Calculated properties

Si3Y4 in I-43d, isolated Rh solute atom; DFT (r2SCAN); heat of solution of rhodium on the silicon sublattice: -0.47 eV; E_sol(Rh_Si) at the solubility limit: 1.11 eV; misfit volume of substitutional rhodium on the silicon sublattice: -2.5 Å^3